Computed values

| Compound | System | Functional | Remark | Shortest pseudocubic lattice parameter [angstrom] | Intermediate pseudocubic lattice parameter [angstrom] | Longest pseudocubic lattice parameter [angstrom] |
|---|---|---|---|---|---|---|
| germanium and titanium co-doped ZrO2, monoclinic P21/c polymorph, 6.25% and 6.25% of cation sites respectively | relaxed lattice parameters and positions (zero stress), one Zr28Ge2Ti2O64 SQS, no configurational averaging | HSE | not checked against measurements | 5.109 | 5.127 | 5.342 |
| antipolar orthorhombic (Pbca) HfO2 doped with 6.25 cat.% La, charge-compensated by oxygen vacancies on 1.56% of the O sites | εxx = εyy = -2% referred to the polar phase's (111) plane, this phase's own lowest-energy orientation, one SQS realization, Hf30La2O63 | r2SCAN+rVV10 | not checked against measurements | 4.981 | 5.050 | 5.216 |
| cerium-doped ZrO2 in the polar Pca2_1 phase, Ce on 6.25% of cation sites | εxx = εyy = +1% referred to the polar phase's (111) plane, this phase's own lowest-energy orientation, one SQS realization, Zr30Ce2O64 | r²SCAN | not checked against measurements | 5.122 | 5.143 | 5.327 |
| non-polar orthorhombic (Pbcn) HfO2 with C on 1.56% of the anion sites and compensating vacancies on 1.56% of the O sites | stress-free, Hf32CO62 cell | r²SCAN | not checked against measurements | 4.956 | 5.191 | 5.670 |
| Hf0.75Zr0.25O2 in the tetragonal P42/nmc structure with Y replacing 12.5% of the cations, charge-balanced by vacancies on 3.12% of the O sites | relaxed lattice parameters and positions (zero stress), one Hf21Zr7Y4O62 SQS, no configurational averaging | r2SCAN+rVV10 | - | 5.100 | 5.101 | 5.132 |
| P21/c ZrO2 co-doped with 6.25% Y on the cation sublattice and 3.12% Cl on the anion sublattice | relaxed lattice parameters and positions (zero stress), one Zr30Y2O62Cl2 SQS, no configurational averaging | r2SCAN+rVV10 | not checked against measurements | 5.155 | 5.271 | 5.300 |
| P42/nmc-phase Hf0.5Zr0.5O2 with 6.25% La and 6.25% Gd cation substitution, compensated by vacancies on 3.12% of the O sites | relaxed lattice parameters and positions (zero stress), one Hf14Zr14La2Gd2O62 SQS, no configurational averaging | r²SCAN | not checked against measurements; the tetragonal cell has distorted in this method | 5.141 | 5.145 | 5.219 |
| orthorhombic Pca2₁ Hf0.5Zr0.5O2 | εxx = εyy = +3% referred to the polar phase's (101) plane, this phase's own lowest-energy orientation, one SQS realization, Hf16Zr16O64 | LDA | not checked against measurements | 5.030 | 5.147 | 5.208 |
| Y:HfO2 in the non-polar Pbcn phase, with Y on 6.25% of cation sites and compensating V_O on 1.56% of O sites | εxx = εyy = +3% referred to the polar phase's (111) plane, this phase's own lowest-energy orientation, one SQS realization, Hf30Y2O63 | r²SCAN | not checked against measurements | 5.055 | 5.234 | 5.575 |
| antipolar orthorhombic (Pbca) Hf0.75Zr0.25O2 with Si on 6.25% of the cation sites | stress-free, one quasi-random Hf23Zr7Si2O64 cell | GGA-PBEsol | not checked against measurements | 4.983 | 5.048 | 5.185 |
| ZrO2, orthorhombic Pbca, antipolar, V_O site fraction 1.56%, uncompensated | pseudomorphic to the polar phase's (111) plane biaxially strained by -2%, adopting its own minimum-energy orientation, Zr32O63 cell | GGA-PBEsol | not checked against measurements | 4.993 | 5.025 | 5.209 |
| polar Pca2₁ ZrO2 containing Ba on 6.25% of cation sites together with compensating O-site vacancies on 3.12% of O sites | εxx = εyy = -2% referred to the polar phase's (001) plane, this phase's own lowest-energy orientation, one SQS realization, Zr30Ba2O62 | r²SCAN | not checked against measurements | 4.971 | 5.224 | 5.351 |
| antipolar orthorhombic (Pbca) HfO2 doped with 12.5 cat.% Gd, charge-compensated by oxygen vacancies on 3.12% of the O sites | εxx = εyy = 0% referred to the polar phase's (001) plane, this phase's own lowest-energy orientation, one SQS realization, Hf28Gd4O62 | r²SCAN | not checked against measurements | 5.077 | 5.126 | 5.274 |
| polar Pca2₁ HfO2 containing Gd on 6.25% of cation sites together with compensating O-site vacancies on 1.56% of O sites | εxx = εyy = -1% referred to the polar phase's (111) plane, this phase's own lowest-energy orientation, one SQS realization, Hf30Gd2O63 | LDA | not checked against measurements | 4.979 | 5.022 | 5.172 |
| polar orthorhombic (Pca21) Hf0.5Zr0.5O2 with Y on 12.5% of the cation sites and compensating vacancies on 3.12% of the O sites | clamped to the polar phase's (001) plane at 0% biaxial strain, in its own lowest orientation, one quasi-random Hf14Zr14Y4O62 cell | r²SCAN | not checked against measurements | 5.090 | 5.141 | 5.273 |
| titanium-doped HfO2, antipolar orthorhombic phase (Pbca), dopant concentration 6.25% of cation sites | εxx = εyy = -2% referred to the polar phase's (111) plane, this phase's own lowest-energy orientation, one SQS realization, Hf30Ti2O64 | LDA | not checked against measurements | 4.900 | 4.952 | 5.125 |
| strontium and tantalum co-doped tetragonal-phase Hf0.5Zr0.5O2 (P42/nmc), at 3.12% and 6.25% of cation sites, respectively | relaxed lattice parameters and positions (zero stress), one Zr15Hf14Ta2SrO64 SQS, no configurational averaging | r2SCAN+rVV10 | not checked against measurements; the tetragonal cell is distorted, and is tetragonal only on average | 5.098 | 5.102 | 5.169 |
| monoclinic ZrO2, space group P21/c, doped with thulium (6.25% of cation sites) and containing 1.56% compensating oxygen vacancies | relaxed lattice parameters and positions (zero stress), one Zr30Tm2O63 SQS, no configurational averaging | LDA | not checked against measurements | 5.103 | 5.189 | 5.254 |
| P21/c Hf0.5Zr0.5O2 co-doped with 3.12% Sc on the cation sublattice and 1.56% H on the anion sublattice | relaxed lattice parameters and positions (zero stress), one Zr16Hf15ScO63H SQS, no configurational averaging | r²SCAN | not checked against measurements | 5.137 | 5.196 | 5.313 |
| cerium-doped Hf0.5Zr0.5O2, antipolar orthorhombic phase (Pbca), dopant concentration 12.5% of cation sites | εxx = εyy = -2% referred to the polar phase's (001) plane, this phase's own lowest-energy orientation, one SQS realization, Hf14Zr14Ce4O64 | r²SCAN | not checked against measurements | 5.003 | 5.199 | 5.300 |
| monoclinic (P21/c) Hf0.5Zr0.5O2 with Al on 9.38% of the cation sites and V on 9.38% of the cation sites | stress-free, one quasi-random Hf13Zr13Al3V3O64 cell | r²SCAN | not checked against measurements | 5.073 | 5.089 | 5.359 |
| La/Cl co-substituted tetragonal Hf0.5Zr0.5O2 of space group P42/nmc, with La on 6.25% of cation sites and Cl on 3.12% of anion sites | relaxed lattice parameters and positions (zero stress), one Hf15Zr15La2O62Cl2 SQS, no configurational averaging | HSE | not checked against measurements; the tetragonal cell is distorted, and is tetragonal only on average | 5.151 | 5.194 | 5.255 |
| antipolar orthorhombic (Pbca) HfO2 doped with 6.25 cat.% Ba, charge-compensated by oxygen vacancies on 3.12% of the O sites | εxx = εyy = -2% referred to the polar phase's (111) plane, this phase's own lowest-energy orientation, one SQS realization, Hf30Ba2O62 | LDA | not checked against measurements | 4.916 | 5.037 | 5.192 |
| Sr,W co-doped antipolar orthorhombic Pbca ZrO2 with 6.25% Sr and 6.25% W on the cation sites | relaxed lattice parameters and positions (zero stress), one Zr28Sr2W2O64 SQS, no configurational averaging | LDA | not checked against measurements | 5.014 | 5.057 | 5.216 |
| polar orthorhombic (Pca21) Hf0.5Zr0.5O2 with Ti on 12.5% of the cation sites | clamped to the polar phase's (001) plane at 0% biaxial strain, in its own lowest orientation, one quasi-random Hf14Zr14Ti4O64 cell | GGA-PBEsol | not checked against measurements | 4.992 | 5.029 | 5.225 |
| Nd:HfO2 in the non-polar Pbcn phase, with Nd on 6.25% of cation sites and compensating V_O on 1.56% of O sites | εxx = εyy = +2% referred to the polar phase's (111) plane, this phase's own lowest-energy orientation, one SQS realization, Hf30Nd2O63 | GGA-PBEsol | not checked against measurements | 5.045 | 5.206 | 5.502 |
| tetragonal (P42/nmc) ZrO2 with Sn on 6.25% of the cation sites | clamped to the polar phase's (111) plane at 0% biaxial strain, in its own lowest orientation, one quasi-random Zr30Sn2O64 cell | LDA | not checked against measurements | 5.031 | 5.037 | 5.141 |
| antipolar orthorhombic (Pbca) ZrO2 with La on 6.25% of the cation sites and Cl on 3.12% of the anion sites | stress-free, one quasi-random Zr30La2O62Cl2 cell | GGA-PBEsol | not checked against measurements | 5.084 | 5.137 | 5.311 |
| antipolar orthorhombic (Pbca) HfO2 doped with 6.25 cat.% Ca, charge-compensated by oxygen vacancies on 3.12% of the O sites | εxx = εyy = -2% referred to the polar phase's (001) plane, this phase's own lowest-energy orientation, one SQS realization, Hf30Ca2O62 | r2SCAN+rVV10 | not checked against measurements | 4.922 | 5.136 | 5.249 |
| titanium-doped ZrO2 in the polar Pca2_1 phase, Ti on 12.5% of cation sites | εxx = εyy = +2% referred to the polar phase's (111) plane, this phase's own lowest-energy orientation, one SQS realization, Zr28Ti4O64 | LDA | not checked against measurements; the best-oriented polar phase is strongly distorted | 4.999 | 5.030 | 5.254 |
| antipolar orthorhombic (Pbca) ZrO2 doped with 6.25 cat.% Sr, charge-compensated by oxygen vacancies on 3.12% of the O sites | εxx = εyy = 0% referred to the polar phase's (001) plane, this phase's own lowest-energy orientation, one SQS realization, Zr30Sr2O62 | LDA | not checked against measurements | 5.022 | 5.095 | 5.233 |
| antipolar orthorhombic (Pbca) ZrO2 doped with 3.12 cat.% Zn, charge-compensated by oxygen vacancies on 1.56% of the O sites | εxx = εyy = 0% referred to the polar phase's (111) plane, this phase's own lowest-energy orientation, one SQS realization, Zr31ZnO63 | r2SCAN+rVV10 | not checked against measurements | 5.043 | 5.094 | 5.265 |